crystal	symmetry	case	theory	remark	result
SnGe3SSe3	Pm	Ga substituting for Ge (next to 1 S and 2 Se), 1 in 12	rVV10	doubtful	computed widest gap near the Fermi level 0.601 eV
Sn<sub>2</sub>GeSiO<sub>8</sub>	C2, No. 5	Si<sub>Sn</sub><sup>0</sup>, calculated in a cell of 24 atoms	HSE06@PBE	-	computed widest gap near the Fermi level 4.810 eV; computed gap between filled and empty levels 4.810 eV